Computed values

ordered Sn0.1Si0.4Ge0.5 (No. 8) (-1% axial strain in the [001] direction) was studied in SevenNet-0 (machine-learned potential), where its volume equals 23.0 Å³ per atom.
Within DFT (PBE), the Pt-Pd-Au compound PtPdAu2 (No. 10) (+0.5% axial strain in the [001] direction) is found to have a density of states within about 0.2 eV of the Fermi level of 0.649 states/eV per atom, a mean Fermi velocity of 4.896 10⁵ m/s, an energy relative to the unstrained cell of 0.222 meV/atom and a uniaxial stress, positive in tension of 0.681 GPa.